crystal, space group, system, theory, remark, result
RuLaBa2O6, P-1, "Sc(Ba) defect, 1-in-6 replacement", HSE06 hybrid DFT, not the ground state; doubtful: it includes the strain energy of another functional's geometry, substitution energy -0.1 eV
VTi4ZrN6, P1, "neutral antisite vanadium on the Ti sublattice (site 2 of 4), simulation box of 36 atoms", HSE06 hybrid DFT, -, density of states within about 0.4 eV of the Fermi level 0.274 states/eV per atom
CaGeO3 perovskite, Pnma, "(100) surface, 5.3 Å film", vdW-DF3-opt2, -, calculated band gap 2.3 eV
Ni2PdSc3, P4/mmm, -, r2SCAN meta-GGA, -, lattice constant a 3.192 Å; lattice constant c 9.622 Å